{"formula": "HfIr2Ga", "sg": "I4/mmm, no. 139", "case": "biaxially strained by -1.6% in the (001) plane", "xc": "r²SCAN+D3(BJ)", "volume per atom [Å3/atom]": 15.2}
{"formula": "WC-type NbN", "sg": "P-6m2", "case": "-2% uniaxial strain along [11-20]", "xc": "PBEsol", "remark": "without LO-TO splitting", "top zone-centre optical mode [cm^-1]": 553}
{"formula": "HfCr2", "sg": "Fd-3m", "xc": "r2SCAN", "min. optical phonon freq. at Γ (imag. as negative) [cm^-1]": 165.6}
{"formula": "Sc3Pt2Zn", "sg": "P4/mmm, no. 123", "xc": "MACE-MPA-0 (machine-learned potential)", "volume per atom [Å3/atom]": 18.1}
{"formula": "YHfPdCu", "sg": "F-43m, no. 216", "xc": "PBEsol", "density of electronic states g(E) within roughly 0.2 eV on either side of the Fermi level [states/eV per atom]": 0.785, "Fermi velocity averaged over the Fermi surface [10⁵ m/s]": 3.663, "polarization-averaged intraband plasma energy [eV]": 4.525, "directionally averaged resistivity–mean free path product [10⁻¹⁶ Ω m²]": 11.48}
{"formula": "BaCd2PtSi", "sg": "I4mm, no. 107", "xc": "PET-OMAD-S (machine-learned potential)", "compression modulus [GPa]": 66}
{"formula": "CrB-type SrSi", "sg": "Cmcm, no. 63", "xc": "PET-OMAD-S (machine-learned potential)", "compression modulus [GPa]": 43}
{"formula": "SbTe2", "sg": "C2/m", "case": "on the lattice of AsTe2", "xc": "r2SCAN", "density of electronic states g(E) within roughly 0.2 eV on either side of the Fermi level [states/eV per atom]": 0.431}
{"formula": "gamma-GaSe", "sg": "R3m", "experimental value": "GaSe (phase not stated): formation enthalpy -38.5 kcal/mol, or -0.835 eV/atom (298 K)", "xc": "r²SCAN+rVV10", "remark": "doubtful: it includes the strain energy of another functional's geometry", "formation energy [eV/atom]": -0.67}
{"formula": "MgGa2SeSTe2", "sg": "P1, no. 1", "xc": "r2SCAN", "εs": 9.5}
{"formula": "YZr3N4", "sg": "Pm-3m, no. 221", "xc": "PBEsol", "formation energy [eV/atom]": -1.93}
{"formula": "CsTlCu2Cl4", "sg": "I222", "xc": "HSE06", "calculated band gap Eg [eV]": 4.31}
{"formula": "Ba4MgS5", "sg": "R-3m, no. 166", "xc": "r2SCAN", "volume per atom [Å3/atom]": 29.7}
{"formula": "LaCuSi", "sg": "P-6m2", "case": "on the lattice of LaZnSi", "xc": "HSE06", "remark": "doubtful: the cells may be in different spin or electronic states, so their differences needn't come from the stated change", "density of electronic states g(E) within roughly 0.2 eV on either side of the Fermi level [states/eV per atom]": 0.493}
{"formula": "TiRu4Zn2Ge", "sg": "P4/mmm", "xc": "optB88-vdW", "volume per atom [Å3/atom]": 14.1}
{"formula": "RbTl2NbSe4", "sg": "I-42m, no. 121", "xc": "r²SCAN+rVV10", "calculated minimum direct energy gap [eV]": 2.127}
{"formula": "BeGeP2", "sg": "I-42d, no. 122", "xc": "PBEsol", "volume per atom [Å3/atom]": 17.2}
{"formula": "MoPt2Se4Te2", "sg": "C2/m, no. 12", "xc": "rVV10", "formation energy [eV/atom]": -0.21}
{"formula": "La2GaNiO6", "sg": "R-3, no. 148", "xc": "HISS", "volume per atom [Å3/atom]": 11.4}
{"formula": "TiW3", "sg": "P4/mmm, no. 123", "xc": "HISS", "calculated band gap Eg [eV]": 0.00}
{"formula": "YAlO2S", "sg": "P4mm, no. 99", "xc": "PBEsol", "εs": 10.8}
{"formula": "ordered Mg0.25Hg0.25Zn0.25Cd0.25Te", "sg": "Cm, no. 8", "case": "biaxially strained by -1% in the (010) plane", "xc": "HSE06", "unit-cell parameter a [Å]": 16.68, "cell length b [Å]": 4.585, "unit-cell parameter c [Å]": 7.805, "mass per unit volume [g/cm3]": 5.746, "avg. NN distance rNN [Å]": 2.736, "d_min(Cd–first shell) [Å]": 2.805}
{"formula": "Tl2ThSnS4", "sg": "P2/m, no. 10", "xc": "DSH", "calculated band gap Eg [eV]": 1.64}
{"formula": "SrLaAg2As2", "sg": "P-3m1, no. 164", "xc": "PET-OMat-S (machine-learned potential)", "min. optical phonon freq. at Γ (imag. as negative) [cm^-1]": 46.46}